compound  space group  case  theory  remark  zirconium-91 principal hyperfine coupling (smallest in magnitude) [MHz]  ⁹¹Zr principal hyperfine coupling constant of intermediate magnitude [MHz]  zirconium-91 principal hyperfine coupling (largest in magnitude) [MHz]
monoclinic ZrO2  P21/c  N on O's site next to a vacancy of O, charge 0, spin 1/2, on the O site with 4 Zr at a mean 2.21 Å and the O site with 3 Zr at a mean 2.09 Å, about C1 symmetry, nucleus: Zr with 5 O at 2.06 to 2.29 Å and 1 N at 2.09 Å, 3.48 Å from the atom with the most spin  hybrid DFT (HSE06)  hardly checked against measurements for such a metal; much of the isotropic part may be the PAW potential's error; the isotropic part is numerically unsure by about 3 MHz; the orbital term is left out, and may be large; the isotropic part lacks core polarization  -0.51  -7.22  -30.5
HfZrO4  Pc  vacancy of O next to a vacancy of Zr, polar orthorhombic phase, Hf and Zr in alternate (001) planes, charge -3, spin 1/2, on the O site with 1 Hf and 2 Zr at a mean 2.11 Å, about C1 symmetry, nucleus: Zr with 6 O at 2.00 to 2.28 Å, with the most spin  hybrid DFT (HSE06)  the isotropic part is numerically unsure by about 3 MHz; the isotropic part lacks core polarization  -62.4  -70.1  -110